Simulation summary

According to r2SCAN+SOC, B19 WIr (r2SCAN-optimized geometry with lattice parameters b < a < c) has a ballistic-limit conductance per cross-sectional area, current crossing the (001) plane of 0.741 ×10¹⁵ S/m², a ballistic-limit conductance per cross-sectional area, current crossing the (100) plane of 0.825 ×10¹⁵ S/m², a ballistic-limit conductance per cross-sectional area, current crossing the (010) plane of 0.933 ×10¹⁵ S/m², a ballistic-limit conductance per cross-sectional area, current crossing the (110) plane of 0.954 ×10¹⁵ S/m², a ballistic-limit conductance per cross-sectional area, current crossing the (101) plane of 0.828 ×10¹⁵ S/m² and a ballistic-limit conductance per cross-sectional area, current crossing the (011) plane of 0.924 ×10¹⁵ S/m².
According to hybrid DFT (HSE06), zirconium arsenide (ZrAs2) (space group Pnma) (r2SCAN-optimized geometry with lattice parameters b < a < c) has a ballistic-limit conductance per cross-sectional area, current crossing the (001) plane of 0.0524 ×10¹⁵ S/m², a ballistic-limit conductance per cross-sectional area, current crossing the (100) plane of 0.120 ×10¹⁵ S/m², a ballistic-limit conductance per cross-sectional area, current crossing the (010) plane of 0.0823 ×10¹⁵ S/m², a ballistic-limit conductance per cross-sectional area, current crossing the (110) plane of 0.0976 ×10¹⁵ S/m², a ballistic-limit conductance per cross-sectional area, current crossing the (101) plane of 0.104 ×10¹⁵ S/m² and a ballistic-limit conductance per cross-sectional area, current crossing the (011) plane of 0.0808 ×10¹⁵ S/m².
According to DFT (PBEsol), intermetallic LuRhSn (space group P-62m) (r2SCAN lattice parameters and atomic positions) has a ballistic-limit conductance per cross-sectional area, current crossing the (0001) plane of 0.509 ×10¹⁵ S/m², a ballistic-limit conductance per cross-sectional area, current crossing the (10-10) plane of 0.349 ×10¹⁵ S/m², a ballistic-limit conductance per cross-sectional area, current crossing the (11-20) plane of 0.353 ×10¹⁵ S/m² and a ballistic-limit conductance per cross-sectional area, current crossing the (10-11) plane of 0.492 ×10¹⁵ S/m².
According to r2SCAN+SOC, intermetallic LiIrSn4 (space group I4/mcm) (r2SCAN lattice parameters and atomic positions) has a ballistic-limit conductance per cross-sectional area, current crossing the (001) plane of 0.216 ×10¹⁵ S/m², a ballistic-limit conductance per cross-sectional area, current crossing the (100) plane of 0.101 ×10¹⁵ S/m², a ballistic-limit conductance per cross-sectional area, current crossing the (110) plane of 0.105 ×10¹⁵ S/m², a ballistic-limit conductance per cross-sectional area, current crossing the (101) plane of 0.150 ×10¹⁵ S/m² and a ballistic-limit conductance per cross-sectional area, current crossing the (111) plane of 0.137 ×10¹⁵ S/m².
According to r2SCAN+SOC, lanthanum rhodium silicide (LaRh2Si2) (space group I4/mmm) (r2SCAN lattice parameters and atomic positions) has a ballistic-limit conductance per cross-sectional area, current crossing the (001) plane of 0.566 ×10¹⁵ S/m², a ballistic-limit conductance per cross-sectional area, current crossing the (100) plane of 0.399 ×10¹⁵ S/m², a ballistic-limit conductance per cross-sectional area, current crossing the (110) plane of 0.390 ×10¹⁵ S/m², a ballistic-limit conductance per cross-sectional area, current crossing the (101) plane of 0.444 ×10¹⁵ S/m² and a ballistic-limit conductance per cross-sectional area, current crossing the (111) plane of 0.419 ×10¹⁵ S/m².
According to r2SCAN+SOC, In (space group I4/mmm) (r2SCAN structure) has a ballistic-limit conductance per cross-sectional area, current crossing the (001) plane of 1.06 ×10¹⁵ S/m², a ballistic-limit conductance per cross-sectional area, current crossing the (100) plane of 0.949 ×10¹⁵ S/m², a ballistic-limit conductance per cross-sectional area, current crossing the (110) plane of 1.02 ×10¹⁵ S/m², a ballistic-limit conductance per cross-sectional area, current crossing the (101) plane of 1.00 ×10¹⁵ S/m² and a ballistic-limit conductance per cross-sectional area, current crossing the (111) plane of 1.01 ×10¹⁵ S/m².
At the hybrid DFT (HSE06) level, intermetallic LuPd3 (space group Pm-3m) (r2SCAN lattice parameters and atomic positions) shows a ballistic-limit conductance per cross-sectional area, current crossing the (001) plane of 0.440 ×10¹⁵ S/m², a ballistic-limit conductance per cross-sectional area, current crossing the (110) plane of 0.470 ×10¹⁵ S/m² and a ballistic-limit conductance per cross-sectional area, current crossing the (111) plane of 0.499 ×10¹⁵ S/m².
At the r2SCAN+SOC level, padmaite (BiPdSe) (r2SCAN lattice parameters and atomic positions) shows a ballistic-limit conductance per cross-sectional area, current crossing the (001) plane of 0.285 ×10¹⁵ S/m², a ballistic-limit conductance per cross-sectional area, current crossing the (110) plane of 0.269 ×10¹⁵ S/m² and a ballistic-limit conductance per cross-sectional area, current crossing the (111) plane of 0.272 ×10¹⁵ S/m².